First-principles data

Si2SeS3 [Cm, no. 8], N substituting for S, 2a position (0.62, 0, 0.32), optimal growth conditions for forming this defect / r2SCAN+rVV10 with HSE06 band edges (remark: further charges may be stable) / formation energy for EF in the middle of the band gap: 2.29 eV